First-principles data

Formula, Case, Method, min. Pt-Cl distance (centre to ligand) [Å], max. central atom-ligand distance d(Pt-Cl) [Å], Pt-P internuclear distance [Å], Angle Cl-Pt-Cl [deg], Cl-Pt-P bond angle (min.) [deg], Maximum Cl-Pt-P angle [deg]
gaseous PtCl2(PMe3)⁻, "doublet, anion of: dichloro(trimethylphosphine)platinum", ωB97X-D3(BJ), 2.352, 2.474, 2.172, 107, 87, 166